| compound | symmetry | system | theory | result |
|---|---|---|---|---|
| GeS2 | I-42d | +2% biaxial strain in the (100) plane | r2SCAN | mean electron mass 0.93 electron masses |
| Al2GeS | I-42d | at 4 GPa | B1WC | calculated smallest direct gap 2.211 eV; median energy of the optical transitions 4.872 eV |
| CoPtRu5Ta5 | Imm2 | - | PBEsol+DMFT | largest lasting moment of a d shell in the paramagnet 0.302 μB; largest instantaneous moment of a d shell 1.501 μB; mass enhancement of the quasiparticles 1.157 |
| MoS2Se2Ti | P3m1 | -1.5% uniaxial strain along [11-20] | MGGAC | calculated band gap 0.0 eV |
| LaPtIn4Ga2 | P4/mmm | - | LAK | density of states within about 0.2 eV of the Fermi level 0.251 states/eV per atom |
| Pt5Zn | P4/mmm | - | HSEsol | calculated band gap 0.0 eV |
| Cu2AuSn | Cmmm | on the lattice of Cu2InSn | r2SCAN | density of states within about 0.2 eV of the Fermi level 0.340 states/eV per atom |
| AgN4Sr8 | R-3m | - | PET-OMAD-S (machine-learned potential) | elastic constant C44 6.33 GPa; Poisson's ratio (Hill average) 0.281; longitudinal speed of sound in a polycrystal 3.230 km/s; transverse speed of sound in a polycrystal 1.782 km/s; elastic Debye temperature 193.7 K |
| Sc2MnAlO6 | R3 | - | AM05 | density of states within about 0.2 eV of the Fermi level 0.407 states/eV per atom; spin polarisation near the Fermi level 100 %; largest spin moment on one atom 3.582 μB |
| CoFe7 | Fm-3m | - | TASK | net moment 2.8 μB per atom |
| CLu3Tl | Pm-3m | - | r2SCAN | Poisson's ratio (Hill average) 0.164; longitudinal speed of sound in a polycrystal 4.230 km/s; transverse speed of sound in a polycrystal 2.681 km/s; elastic Debye temperature 315.3 K |
| HfO5PbSi | C2/c | - | HSE06+BSE | refractive index at 589 nm with excitons 2.197 |
| O4Ru | C2/c | +1% biaxial strain in the (001) plane | TM | calculated smallest direct gap 2.819 eV |
| TiWCSi | R3m | - | RPA@r2SCAN | energy of formation -0.3 eV per atom |
| AuMn3W2 | P63/mmc | - | HSE06 | net moment 1.8 μB per atom |
| CoPt2Zn | P4mm | - | MACE-MPA-0 (machine-learned potential) | elastic constant C44 95.15 GPa; Poisson's ratio (Hill average) 0.340; longitudinal speed of sound in a polycrystal 4.301 km/s; transverse speed of sound in a polycrystal 2.119 km/s; elastic Debye temperature 293.5 K |